Simulation summary

Within r2SCAN+rVV10, Hf_Mo–V_Se complex in free-standing monolayer 2H-MoSe2 is found to have a stable charge state at midgap Fermi level of -1 e. an adatom of Sn on free-standing monolayer 2H-MoTe2 was studied in rev-vdW-DF2, where its stable charge state at midgap Fermi level equals 0.00 e. Within rev-vdW-DF2, in-layer W_int in 2H-WS2 (free-standing monolayer, ε_xx = ε_yy = −2%) is found to have a stable charge state at midgap Fermi level of 0.00 e. adjacent S vacancies on opposite sides of the layer in free-standing monolayer 1T-HfS2 was studied in HSE06 (remark: a further charge may be stable), where its stable charge state at midgap Fermi level equals 2 e, its most positive stable charge state equals 2 e and its most negative stable charge state equals 0.00 e. Within rev-vdW-DF2, Be on B's site in free-standing monolayer h-BN is found to have a stable charge state at midgap Fermi level of -1 e. Within rev-vdW-DF2, S on Mo's site in free-standing monolayer 2H-MoS2 is found to have a stable charge state at midgap Fermi level of 0.00 e. a missing W atom in an unsupported single layer of 2H-WSe2 under an in-plane biaxial tensile strain of 4% was studied in rev-vdW-DF2, where its stable charge state at midgap Fermi level equals 0.00 e. Within HSE06, Sn adatom on a freestanding SnO monolayer (remark: a further charge may be stable; a charge is only barely stable) is found to have a stable charge state at midgap Fermi level of 0.00 e, a most positive stable charge state of 2 e and a most negative stable charge state of -2 e. Within r2SCAN+rVV10, an adatom of O on free-standing monolayer GeS (puckered) is found to have a stable charge state at midgap Fermi level of 0.00 e. Within HSE06, H adatom on freestanding monolayer 1T-PtSe2 is found to have a stable charge state at midgap Fermi level of 0.00 e, a most positive stable charge state of 1 e and a most negative stable charge state of -1 e. Within r2SCAN+rVV10, Se adatom on freestanding monolayer 1T-SnSe2 is found to have a stable charge state at midgap Fermi level of 0.00 e. Within dielectric-dependent range-separated hybrid r2SCAN, an adatom of W on the S face on free-standing monolayer WSSe (Janus 2H) is found to have a stable charge state at midgap Fermi level of 0.00 e, a most positive stable charge state of 1 e and a most negative stable charge state of -1 e. Within rev-vdW-DF2, a vacancy of As beside a vacancy of As in free-standing monolayer arsenene (buckled honeycomb) is found to have a stable charge state at midgap Fermi level of 0.00 e. Ga on Sn's site in free-standing monolayer 1T-SnS2 was studied in HSE06, where its stable charge state at midgap Fermi level equals -1 e, its most positive stable charge state equals 1 e and its most negative stable charge state equals -1 e. Mo on an inner site of N in free-standing monolayer MoSi2N4 was studied in r2SCAN+rVV10, where its stable charge state at midgap Fermi level equals 0.00 e.